| formula | space group | system | functional | remark | result |
|---|---|---|---|---|---|
| transition state of the gas-phase protolysis Ti(N(CH3)2)3Cp + HI → Ti(N(CH3)2)3I + CpH | - | singlet pathway | ωB97X-D3(BJ) | - | bond-breaking Ti···C distance 2.47 Å; order of the breaking titanium-carbon bond from Mayer analysis 1.08; bond-breaking H···I distance 2.47 Å; order of the breaking hydrogen-iodine bond from Mayer analysis 0.20; Ti-I distance (forming bond) 5.46 Å; MBO(Ti···I) for the bond being formed 0.02 |
| monolayer WSe2 | - | etch step O3(g) → O (on 1 Se) + O2 (near the surface, with no covalent bond to it) (O3 breaking its O-O bond), 1.51 nm² cell | r²SCAN+rVV10 | - | O-O distance at the transition state, a bond that the reaction breaks 1.66 Å; ν_imag of the transition state (lower bound) 535 cm^-1 |
| gaseous MoH2F4 | - | name: tetrafluorodihydridomolybdenum | binary-encounter-Bethe (BEB) theory on G0W0 levels//ωB97X-D3(BJ) | not checked against measurements | 200 eV total electron ionisation (EI) cross-section 8.92 Å²; 500 eV total electron ionisation (EI) cross-section 5.83 Å²; 1000 eV total electron ionisation (EI) cross-section 3.70 Å² |
| bare 4H-SiC(11-20) | - | etch step CF3I(g) → CF2 (near the surface, with no covalent bond to it) + F (on 1 Si) + I (on 1 C and 1 Si) (CF3I breaking its C-I bond), 1.07 nm² cell | transition-state theory on RPBE//r²SCAN+rVV10 | not checked against measurements | log10 r (r in s⁻¹ per free site) from the gas phase at 1 Torr, 600 °C -0.7; log10 of the rate constant (s⁻¹) from the adsorbed state at 25 °C 3.4; log10 of the rate constant (s⁻¹) from the adsorbed state at 250 °C 7.2; log10 of the rate constant (s⁻¹) from the adsorbed state at 600 °C 9.2 |
| interstitial C defect in the near-interface region of an Al2O3/4H-SiC(0001) stack | - | 2.8 Å into the amorphous Al2O3 from interface 1, the Si face, (0001), of 4H-SiC against Al2O3, bonded to 1 Al + 2 O at charge +2, bonded to 2 Al + 1 H + 1 O at charge -2 | HISS | one site in one model; its rebonding leaves an atom further out short of a bond; the defect moves or rebonds away from this site; the same calculation in HSE06 missed its lab check | Hubbard U of the defect level, U_eff, with q = 0 as the middle charge state 0.89 eV; Hubbard U of the defect level, U_eff, with q = -1 as the middle charge state 0.96 eV |
| RhAl | Pm-3m | free-standing 0.43 nm thick (111) film, 5 atomic layers, both faces Al-terminated | r2SCAN meta-GGA | - | geometry-optimised interlayer separation (layers 1 and 2 from the top) 0.745 Å; geometry-optimised interlayer separation (layers 2 and 3 from the top) 0.863 Å; geometry-optimised interlayer separation (layers 3 and 4 from the top) 0.863 Å |
| amorphous Ga-Zn oxide (Ga:Zn = 1:2) | - | O atom (bonded to 1 Ga and 3 Zn; to 1 Ga and 2 Zn without the defect; 2.82 Å from the defect) at an O vacancy holding two H (charge 0; as two H on metals; the missing O was bonded to 1 Ga and 3 Zn; nearest metals Ga at 1.8 Å, Zn at 2.1 Å, Zn at 2.2 Å, Zn at 3.1 Å and Zn at 3.2 Å) | LAK on r²SCAN geometries | such values missed their lab check; a learned potential made the glass; includes a lasting rearrangement of the glass | ¹⁷O C_Q 4.55 MHz |
| reaction MoH2Cp2* → MoHCp2* + H* on Mo(321) precovered with 1.8 (Cp) per nm² | - | slab cell with a surface area of 1.67 nm² | rev-vdW-DF2 | this method missed its lab check on clean surfaces' barriers | TS energy shift, covered minus clean surface, gas-referenced 1.13 eV |
| Ni(CH3N(CH3)CH2C(CH3)O) adsorbed on Al-terminated NiAl(100) | - | - | rev-vdW-DF2 | - | Ni–N bond distance in the adsorbate 1.99 Å; maximum C-N bond length within the adsorbate 1.50 Å |
| P substituting for the Ge atom at a dangling-bond site (three Ge back bonds) near the GeO2/Ge(001) interface | - | at a depth of 0.8 Å in the Ge from interface 1 | r2SCAN meta-GGA | one site in one model; not checked against measurements | passivation reaction energy (negative if exothermic) exchanging atoms with black P and Ge (Fermi level at mid-gap of Ge) -0.64 eV |
| amorphous In-Ga mixed oxide with a molar In-to-Ga ratio of 1:2 | - | Ga atom (bonded to 4 O; 2.84 Å from the defect) at interstitial H (charge +1; as a hydroxyl; nearest metals Ga at 2.3 Å, Ga at 2.7 Å, In at 2.7 Å, Ga at 2.8 Å and Ga at 2.9 Å) | r2SCAN meta-GGA | not checked against measurements; a learned potential made the glass; includes a lasting rearrangement of the glass; without the cell's charged background, about 0.2 eV higher per unit of positive charge; with the core hole its sign may differ | initial-state Ga 1s core-level shift (CLS) from the mean Ga binding energy in the defect-free film 0.30 eV; initial-state Ga 1s core-level shift (CLS) from the same atom's binding energy in the pristine structure 0.10 eV |
| alpha-cristobalite SiO2 (101) surface carrying 4.9 × 10¹⁴ single silanols/cm² | - | band of the antisymmetric N-H stretch of weakly hydrogen-bonded NH2 bonded to N (one mode per cell) at the reacting site after the step O-MoCl4* + N2H4 → O-MoCl3(NHNH2)* + HCl (earlier: MoCl5 binds at O-H and loses Cl as HCl), 1.6 nm² per periodic cell | DFT (PBEsol) | such values missed their lab check in r2SCAN+rVV10; the product may have lower forms | harmonic frequency ω 3479 cm^-1 |